| compound | space group | system | method | remark | result |
|---|---|---|---|---|---|
| HfZrCTe | P63mc, no. 186 | P_Te center, substitution level 1/8 | r²SCAN+D3(BJ) | - | substitution energy -0.62 eV |
| LaZrNbN3 | P21/m, no. 11 | (010) surface, film thickness 9.9 Å | WC | - | E_vac − E_F 2.46 eV |
| Ag4Al | I4/m, no. 87 | - | r²SCAN+D4 | - | electronic density of states near the Fermi level (within about 0.2 eV) 0.270 states/eV per atom |
| FeCo3Ni8 | P-31m, no. 162 | - | DFT-PBEsol | - | v_t (polycrystal) 3.423 km/s; Debye temperature derived from elastic moduli 520.4 K |
| fcc Fe | Fm-3m, no. 225 | Co_Fe center, 6.25% Co-doped | OFR2 | - | electronic density of states near the Fermi level (within about 0.4 eV) 1.098 states/eV per atom; spin polarization near the Fermi level -59.11 %; M_tot per cell 40.89 μB; maximum atom-resolved spin moment 2.627 μB |
| Nb3Mo3CN5 | P3m1, no. 156 | B_C center, substitution level 1/4 | DFT-PBEsol | - | substitution energy 0.03 eV |
| HfTi3C2 | P-3m1, no. 164 | V_Ti^{0} center, simulation box of 36 atoms | r²SCAN+SOC | - | electronic density of states near the Fermi level (within about 0.4 eV) 0.723 states/eV per atom |
| Cr3Rh4 | C2/m | (100) surface, 8.2 Å film | DFT-r2SCAN | doubtful | E_vac − E_F 4.21 eV |
| Ga5PSb4 | I-4, no. 82 | Ge_Ga center (next to 4 Sb), substitution level 1/20 | DFT-r2SCAN | doubtful | substitution energy 1.16 eV |
| Ru3Pt5 | P4/mmm, no. 123 | - | DFT (LDA) | - | electronic density of states near the Fermi level (within about 0.2 eV) 1.340 states/eV per atom |
| MoAl2 | Cmcm, no. 63 | - | DFT-r2SCAN | - | electronic density of states near the Fermi level (within about 0.4 eV) 0.275 states/eV per atom |
| La4Pd2Sn5 | C2/m, no. 12 | (110) surface, film thickness 8.6 Å | DFT-HSE06 | doubtful: it includes the strain energy of another functional's geometry | surface formation energy 1.10 J m-2 |
| Fe7CoB4 | Amm2 | Mn substituting for Fe (site 2 of 5), 1 in 21 | DFT-PBEsol | - | electronic density of states near the Fermi level (within about 0.4 eV) 0.883 states/eV per atom; spin polarization near the Fermi level -5.38 %; M_tot per cell 35.1 μB; maximum atom-resolved spin moment 1.878 μB |
| Mg3Sc2Co2 | P2/m, no. 10 | - | PBEsol+DMFT | - | largest lasting magnetic moment of any d shell in the paramagnetic regime 0.267 μB; largest equal-time local magnetic moment of any d shell 1.425 μB; quasi-particle mass in units of the bare band mass 1.335 |
| rock-salt InN | - | Ag_In center, substitution level 1/16 | DFT-r2SCAN | - | unit cell dimension a 4.662 Å; ⟨d⟩ from the doped site to its 6 NNs 2.403 Å; atomic volume change ΔΩ/Ω_0 0.006 % |
| SrTeSe | Cc, no. 9 | - | DFT-PBEsol | - | calculated band-gap energy 0.29 eV |